Crystal, Space group, Case, Theory, Remark, Result
coesite (silica), -, "Al-on-Si substitution (site 1 of 2), 1 in every 8 substituted", DFT-r2SCAN, -, cell length a 7.209 Å; cell parameter along the b axis 12.51 Å; c-axis lattice parameter 7.219 Å; mean distance between the dopant and its 4 nearest neighbours 1.731 Å; change in cell volume per atom 3.290 %
(112̄0) zinc silicon nitride surface, P3m1, 13.8 Å thin film, r2SCAN+D3(BJ), -, CBM depth below vacuum 3.73 eV
Li4BrCl3, Pm-3m, -, DFT-PBEsol, -, low-frequency dielectric constant 14.3
Nb4InC3, P63/mmc, "Zr substituting for Nb (6-fold site), 4.17% Zr", DFT-PBEsol, -, mean density of states in a window of roughly ±0.4 eV centred on E_F 0.257 states/eV per atom
(001) MnReGe₂ surface, P2₁, 14.4 Å thin film, DFT-PBEsol, -, avg. NN distance r_NN 2.393 Å; slab thickness between the outermost nuclei 14.43 Å; separation of the closest pair of atoms 2.207 Å
CuAu-ordered Ga2AsP, P-4m2, -, revPBE, doubtful: it includes the strain energy of another functional's geometry, ΔE_mix vs. F4̄3m GaP and F4̄3m GaAs 9.385 meV atom⁻¹
NbWHfTiO8, Pm, -, DFT-PBE, -, mean density of states in a window of roughly ±0.4 eV centred on E_F 0.421 states/eV per atom
MgZn₂O₃, R3, "neutral Mg vacancy defect (site 1 of 2), supercell of 24 atoms", DFT-PBEsol, "doubtful: the moment doesn't fit the electron count, so bands are partly filled on this k-mesh", total magnetization of the cell 1.79 μ_B; maximum site-projected spin moment 0.302 μ_B
(110) CsTlClI surface, P4mm, 14.1 Å thin film, DFT-PBE, -, CBM depth below vacuum 1.99 eV
half-Heusler HfCoBi, -, "Ru-on-Co substitution, 1 in every 8 substituted", LAK, doubtful, total magnetization of the cell 0.408 μ_B; maximum site-projected spin moment 0.064 μ_B
(001) Pb₃SSe₂ surface, Immm, 19.6 Å thin film, DFT-PBE, -, avg. NN distance r_NN 2.964 Å; slab thickness between the outermost nuclei 17.36 Å; separation of the closest pair of atoms 2.815 Å
(110) zirconium titanate surface, C2/m, 7.4 Å thin film, DFT-r2SCAN, -, surface formation energy 0.79 J m⁻²
(112̄0) HfSiC₂ surface, P3m1, 10.0 Å thin film, DFT-PBEsol, -, ionization potential (IP) 3.80 eV
AlVSe2S2, Pm, "sheet, 2 layers", DFT (LDA), doubtful, work function Φ 5.75 eV
(111) L12 Au₃Ag surface, -, 9.4 Å thin film, PET-OMAD-S (machine-learned potential), -, surface formation energy 0.98 J m⁻²
Hf2TiS3Se3, P3m1, "I substituting for Se (site 1 of 3), 1 in 12", PBE+D3(BJ), -, substitutional energy -0.26 eV